DFT results

1. Cd6S5Se [P-3m1]: DFT-PBE (remark: doubtful) density of electronic states g(E) within roughly 0.4 eV on either side of the Fermi level 0.084 states/eV per atom
2. VBiS4 [P-6m2], no spin: DFT-PBE (remark: doubtful) density of electronic states g(E) within roughly 0.4 eV on either side of the Fermi level 0.723 states/eV per atom
3. ordered Ba0.5Ca0.5WO4 [I-4], at 15 GPa: DFT-r2SCAN mean atomic volume 12.9 Å^3/atom
4. TaScSbP [P-6m2], -1.2% uniaxial strain along [1-100]: DFT-PBE theoretical electronic band gap 0.00 eV